Computed values

At the CCSD(T) with measured sublimation enthalpies level, the reaction Ru(MeCp)2(g) + 24 N2O(g) → Ru(s) + 12 CO2(g) + 7 H2(g) + 24 N2(g) shows a ΔH_rxn(298 K) of -71.68 eV.